Calculated properties

Crystal; Space group; Theory; Result
NiV2O6; P-1; r2SCAN+U; "free energy of adsorption ΔG_ads of OH 2.58 eV; O₂ evolution overvoltage 1.35 V; Gibbs free energy change for converting adsorbed OH to adsorbed O 2.36 eV"
olivine manganese(II) orthogermanate; -; r2SCAN+U; "free energy of adsorption ΔG_ads of OH 0.53 eV; O₂ evolution overvoltage 0.60 V; Gibbs free energy change for converting adsorbed OH to adsorbed O 1.39 eV; abs(ΔG_O* − ΔG_OH* − 1.6 eV) 0.21 eV"
orthorhombic CaVO3; Pnma; r2SCAN+U; "free energy of adsorption ΔG_ads of OH -0.40 eV; O₂ evolution overvoltage 1.87 V; Gibbs free energy change for converting adsorbed OH to adsorbed O 0.00 eV; abs(ΔG_O* − ΔG_OH* − 1.6 eV) 1.60 eV"
Gd2Mo2O7; I4_1/a; r2SCAN+U; "free energy of adsorption ΔG_ads of OH -0.35 eV; O₂ evolution overvoltage 1.84 V; Gibbs free energy change for converting adsorbed OH to adsorbed O 0.26 eV; abs(ΔG_O* − ΔG_OH* − 1.6 eV) 1.34 eV"